Computed values

r2SCAN on r2SCAN+rVV10 geometries run on hydroxylated α-cristobalite SiO2(101) (single silanols, 4.9 OH/nm²), adsorbed product of the step O-H* + VO(OiPr)3 → O-VO(OiPr)2* + iPrOH, θ = 0.61 nm⁻² (remark: the product may have lower forms) finished: E_vac(with adsorbate) − E_vac(without adsorbate) = -0.56 eV
r2SCAN on r2SCAN+rVV10 geometries run on unpassivated silicon (100) in the p(2×2) tilted-dimer structure, reacted MoOCl4 (split into Cl2MoO (on Si) and 2 × Cl (on Si)), θ = 0.85 nm⁻² (remark: other products may be lower) finished: E_vac(with adsorbate) − E_vac(without adsorbate) = 0.07 eV
r2SCAN on r2SCAN+rVV10 geometries run on amorphous Al2O3 surface at a coverage of 7.2 F atoms per nm², adsorbed atomic O, θ = 0.90 nm⁻² (remark: one small patch, and a learned potential made the glass; the surface is metastable, as it has a lower form; a bond of the surface opens) finished: E_vac(with adsorbate) − E_vac(without adsorbate) = 0.12 eV
r2SCAN on r2SCAN+rVV10 geometries run on amorphous HfO2 with 6.7 OH per nm², intact adsorbed WF6, coverage 0.84 per nm² (remark: one small patch, and a learned potential made the glass; partly dissociated, with a bond stretched by over 18%; a bond of the surface opens) finished: E_vac(with adsorbate) − E_vac(without adsorbate) = 0.81 eV